{"formula": "Mg2BeCd2HgTe6", "sg": "Pm, No. 6", "xc": "SCAN", "E_f [eV atom⁻¹]": -0.56}
{"formula": "TaRhCu2Ni2", "sg": "Imm2, No. 44", "xc": "MVS", "D(E) averaged from about 0.2 eV below to about 0.2 eV above E_F [states/eV per atom]": 0.636}
{"formula": "CaTiIrGa", "sg": "F-43m, No. 216", "xc": "SCAN", "mean atomic volume [Å³/atom]": 16.3}
{"formula": "TaNb6Co6", "sg": "R-3m, No. 166", "xc": "vdW-DF-cx", "D(E) averaged from about 0.4 eV below to about 0.4 eV above E_F [states/eV per atom]": 1.083}